Simulation summary

Mg8SeTe7 (space group Pmm2, #25), uniaxial strain ε = +4.5% along [010] | HSE06 | d_max from Se to its first coordination shell: 2.651 Å | strain averaged over the two transverse directions: -1.589 %
VMn2Si (space group P4/mmm), +1.5% biaxial strain in the (001) plane | vdW-DF2 | average volume per atom: 12.2 Å³ per atom